Computed values

amorphous Al2O3 with 7.2 OH per nm², diethyl disulfide adsorbed, 1.11 nm² cell by r²SCAN+rVV10 (remark: not checked against measurements; one patch of a glass that a learned potential made; the slab has a lower form) → molecular ΔE_ads (negative for binding) -1.10 eV
amorphous HfO2 film surface with an areal OH density of 6.7/nm², bis(ethylcyclopentadienyl)ruthenium adsorbed, 1.19 nm² surface unit cell by ωB97M-V//r²SCAN+rVV10 (remark: not checked against measurements; crowded by its periodic images; one patch of a glass that a learned potential made) → molecular ΔE_ads (negative for binding) -1.52 eV
bare W(110), MoCl5 adsorbed on a full inhibitor layer of butanethiol (bound by BuSH → C4H9* + S* + ½ H2; 2.7 per nm²), 1.48 nm² cell by optB88-vdW//r²SCAN+rVV10 (remark: not checked against measurements; the inhibitors move aside, over an unknown barrier) → molecular ΔE_ads (negative for binding) -4.42 eV
clean TiN(100), MoOCl4 adsorbed on a full inhibitor layer of pyridine (bound by pyridine → C5H4N* + ½ H2; 4.5 per nm²), 1.78 nm² surface unit cell by rev-vdW-DF2//r²SCAN+rVV10 (remark: not checked against measurements; the adsorbed precursor is ionized, so this holds only at about one per cell) → molecular ΔE_ads (negative for binding) -2.27 eV
bare Mo(110) surface, MoO2Cl2 adsorbed on a full inhibitor layer of trimethylamine (bound by NMe3 → C3H8N* + ½ H2; 3.3 per nm²), 1.54 nm² surface unit cell by optB88-vdW//r²SCAN+rVV10 (remark: not checked against measurements) → molecular ΔE_ads (negative for binding) -4.35 eV
amorphous TiO2 with 4.1 OH per nm², MoCl5 adsorbed on a full inhibitor layer of aniline (bound by aniline + OH* → C6H6N* + H2O; 2.7 per nm²), less one molecule per cell,, 1.46 nm² cell by HSE06-D3(BJ)//r²SCAN+rVV10 (remark: not checked against measurements; one patch of a glass that a learned potential made) → molecular ΔE_ads (negative for binding) -2.02 eV
bare Co(0001) surface, H2O adsorbed on a full inhibitor layer of bis(dimethylamino)dimethylsilane (bound by SiMe2(NMe2)2 → SiC6H17N2* + ½ H2; 0.7 per nm²), 1.47 nm² surface unit cell by optB88-vdW//r²SCAN+rVV10 (remark: r2SCAN+rVV10 missed its lab check on layers' densities and losses) → molecular ΔE_ads (negative for binding) -0.41 eV
bare Cu(111) surface, benzotriazole adsorbed, 0.88 nm² surface unit cell by r²SCAN+rVV10 → molecular ΔE_ads (negative for binding) -1.11 eV
amorphous SiO2 film surface with an areal OH density of 4.1/nm², NH3 adsorbed on a full inhibitor layer of acetic acid (bound by AcOH + OH* → C2H3O2* + H2O; 3.4 per nm²), 1.45 nm² surface unit cell by ωB97M-V//r²SCAN+rVV10 (remark: r2SCAN+rVV10 missed its lab check on layers' densities and losses; one patch of a glass that a learned potential made; the slab has a lower form) → molecular ΔE_ads (negative for binding) -0.48 eV
bare Ru(0001), trichloro(cyclopentadienyl)hafnium adsorbed on a full inhibitor layer of butanethiol (bound by BuSH → C4H9S* + ½ H2; 5.7 per nm²), 1.57 nm² cell by r²SCAN+rVV10 (remark: not checked against measurements) → molecular ΔE_ads (negative for binding) -0.46 eV
amorphous Ta2O5 film surface with an areal OH density of 4.7/nm², tetrakis(dimethylamido)hafnium adsorbed on a full inhibitor layer of acetic acid (bound by AcOH + OH* → C2H3O2* + H2O; 3.9 per nm²), 1.27 nm² surface unit cell by r²SCAN+rVV10 (remark: not checked against measurements; one patch of a glass that a learned potential made; the slab has a lower form) → molecular ΔE_ads (negative for binding) -1.20 eV
amorphous Si3N4 with surface densities of 4.3 NH2 and 4.3 NH per nm², RuO4 adsorbed on a full inhibitor layer of benzotriazole (bound by benzotriazole + NH2* → C6H4N3* + NH3; 3.4 per nm²), 1.16 nm² surface unit cell by optB88-vdW//r²SCAN+rVV10 (remark: not checked against measurements; one patch of a glass that a learned potential made; the slab has a lower form) → molecular ΔE_ads (negative for binding) -0.78 eV